[r²SCAN] HfCuGa (space group P6_3mc, hexagonal): colour CIELAB (L*) = 74, colour CIELAB (a*) = 3, colour CIELAB (b*) = 5, colour CIELAB (C*) = 6
[r²SCAN] Zr5In3S (space group P6_3/mcm, hexagonal): colour CIELAB (L*) = 75, colour CIELAB (a*) = 1, colour CIELAB (b*) = 3, colour CIELAB (C*) = 3